First-principles data

HSE gives PbY15N16 in Im-3m a calculated maximum gap around the Fermi energy of 0.275 eV and a calculated HOMO-LUMO gap of 0.000 eV.

MS-B86bl predicts that hcp Ru in P63/mmc has an electronic DOS in a window of about ±0.2 eV centered on the Fermi energy of 0.773 states/eV per atom and an average vF of 6.650 10⁵ m/s.

r²SCAN+rVV10+SOC gives a Cd atom occupying a Zn lattice site in Zn2La2AsSbO2 in P4mm (site fraction 1/8) (remark: doubtful: it includes the strain energy of another functional's geometry) an energy of substitution of 0.3 eV.

HSE predicts that the (010) surface of CdZn4Se3Te2 in Imm2 (6.3 Å film) has a calculated minimum vertical band gap of 2.108 eV.

HSE06+D3 gives a two-dimensional structure of LaH2I in P-3m1 (2L) a calculated minimum vertical band gap of 3.450 eV and a hole effective mass (harmonic mean over directions) of 0.919 m_e.

r²SCAN+D3(BJ) gives Sc substituting for Zr in Zr2Sn2PtS10 in P-3m1 (1 in 6) an energy of substitution of 0.5 eV.

r²SCAN+D3(BJ) gives an Au atom occupying an In lattice site (site 1 of 2) in monoclinic VInO4 in C2/m (site fraction 1/4) a net spin magnetisation per cell of 2 μ_B and a max. atomic spin moment ms of 0.909 μ_B.

HSE predicts that the (110) surface plane of CrNb2Ta2N5 in I4mm (8.6 Å thick film) (remark: not the ground state) has a magnetic moment per atom of 0.3 μB/atom.

DFT-LDA gives a Sn atom occupying an In lattice site (site 1 of 5) in GaIn5P4Sb2 in Pm (site fraction 1/10) (remark: doubtful: it includes the strain energy of another functional's geometry) an energy of substitution of 0.9 eV.

PET-MAD-S 1.6+D3(BJ) (machine-learned potential) predicts that the neutral F interstitial in AlGa4P4As in I-4 (30-atom supercell, referenced to the pure elements) has a ΔEf of -1.7 eV.

rVV10 predicts that Pt5Se9Te in Cm has a formation energy of -0.3 eV per atom.

PET-OMat-S (machine-learned potential) gives the (110) surface plane of Ni8Sb in I4/mmm (10.6 Å thick film) an E_surf of 2.4 J/m².

HSE gives a (001) slab of Sn3Pd4Mg2 (t_film ≈ 9 Å, surface ∥ parent {0001}_hex) an electronic DOS in a window of about ±0.2 eV centered on the Fermi energy of 0.580 states/eV per atom.

r²SCAN gives the (110) surface plane of Au2Zr in I4/mmm (7.5 Å thick film) an electronic DOS in a window of about ±0.2 eV centered on the Fermi energy of 0.536 states/eV per atom.

HSE03 predicts that the (11-20) surface plane of ZnNiPd2Sc4 in R-3m (6.9 Å thick film) has an electronic DOS in a window of about ±0.2 eV centered on the Fermi energy of 0.607 states/eV per atom.

r²SCAN gives the (100) surface plane of PdRhFe in P4/nmm (6.7 Å thick film) a vacuum work function of 4.2 eV.